layered hexagonal phase of Al<sub>0.67</sub>Sc<sub>0.33</sub>N containing zinc at 4.17% and silicon at 4.17% of the cation sites, constrained to stay flat, stress-free, one quasi-random Al28Sc16Si2Zn2N48 cell
functional: GGA-PBEsol
remark: the same calculation in HSE06 missed its lab check
theoretical E<sub>gap</sub> (counting any defect levels): 1.62 eV

tetragonal (P42/nmc) HfO2 with Sn on 6.25% of the cation sites, clamped to the polar phase's (001) plane at 0% biaxial strain, in its own lowest orientation, one quasi-random Hf30Sn2O64 cell
functional: r2SCAN+rVV10
remark: not checked against measurements; the tetragonal cell is distorted, and is tetragonal only on average
theoretical E<sub>gap</sub> (counting any defect levels): 4.80 eV

monolayer HfSe2 on a polar monolayer of α-In2Se3-type Ga2Se3, 1×1 on 1×1 cells, the polar layer strained to fit, the polar layer's dipole towards HfSe2, which lies on its fourfold side
functional: rev-vdW-DF2 with spin-orbit coupling
remark: not checked against measurements; rough, as the gap is nearly or fully closed; a negative gap means that bands overlap
theoretical E<sub>gap</sub>: -0.01 eV

antipolar orthorhombic Pbca Hf<sub>0.5</sub>Zr<sub>0.5</sub>O<sub>2</sub> with a tin cation fraction of 6.25%, clamped to the polar phase's (001) plane at +2% biaxial strain, in its own lowest orientation, one quasi-random Hf15Zr15Sn2O64 cell
functional: r2SCAN+rVV10
remark: not checked against measurements
theoretical E<sub>gap</sub> (counting any defect levels): 4.25 eV